formula; case; functional; remark; result
the aqueous cleavage of the Si-O bond of Si-OH at a bridgehead of the cage Si(OSiH2O)3SiH (a cluster model of SiO2) by acid hydrolysis with H3O⁺; 3 further explicit waters, etchant at 1 mol/L, associative path; ωB97M-V/C-PCM//B3LYP-D4; "this method missed its lab check; probably too high, as the hydronium must stay beside the bond"; "Gibbs free energy of the reactant complex relative to the separated reactants at 25 °C 39.4 kJ mol⁻¹; free energy ΔG of the reaction intermediate referenced to infinitely separated reactants (adduct, 25 °C) 87.4 kJ mol⁻¹; G(product complex) − G(separated reactants) at 25 °C 48.8 kJ mol⁻¹"
cubic boron nitride; B vacancy next to a C dopant on a B site (V_B–C_B), charge +1, spin 3/2, about Cs symmetry, nucleus: B with 4 N at 1.53 to 1.58 Å, 1.53 Å from the atom with the most spin, mean of 4 alike; HSE; in a test radical the isotropic part was over 25% off the all-electron value; "principal ¹¹B hyperfine coupling constant of smallest magnitude -4.23 MHz; principal ¹¹B hyperfine coupling constant with the second-largest absolute value -7.09 MHz; largest-magnitude principal value of the ¹¹B hyperfine tensor -7.79 MHz; core contribution to A_iso(¹¹B) 0.57 MHz"
amorphous In-Ga-Zn oxide (In:Ga:Zn = 3:1:1); "O atom (bonded to 2 In and 1 Ga; to 1 In, 1 Ga and 1 Zn without the defect; 2.50 Å from the defect) at an O vacancy holding two H (charge 0; as two H on metals; the missing O was bonded to 4 In; nearest metals In at 2.1 Å, In at 2.2 Å, In at 2.4 Å, In at 2.6 Å and In at 3.8 Å)"; r²SCAN; "such values missed their lab check; a learned potential made the glass; the structure isn't a minimum in HSE06"; "nuclear quadrupole coupling constant C_Q of ¹⁷O 6.07 MHz; η (EFG) 0.31"
H-terminated Si(100)-(2×1) (one H per dimer atom); "etch step H2O2(g) → H2O (near the surface, with no covalent bond to it) + O (on the site's neighbour Si and a further Si), with the surface's Si-Si parted (the first reaction of H2O2 near the Si-Si back bond of (*Si)2(*SiH)SiH; biaxially strained by -2%), lateral cell size: 1.14 nm²"; r2SCAN+rVV10; not checked against measurements; pre-reaction adsorption energy (negative = favorable) -0.27 eV